Calculated properties

[r2SCAN+rVV10] amorphous SiO₂ with 4.1 × 10¹⁴ Si-CH₃ groups/cm², etch step (*O)3Si(CH3) + HF(g) + H2O(g) → (*O)3SiF + CH4(g) + H2O(g) (HF replacing CH3, with H2O as the proton's relay), at the Si that starts bonded to O at 1.61, O at 1.64, O at 1.66 and C at 1.84 Å, whose 1.84 Å bond breaks, 1.45 nm² cell (remark: one patch of a glass that a learned potential made; one site of one small amorphous model): lower bound on the magnitude of the TS imaginary frequency = 625 cm^-1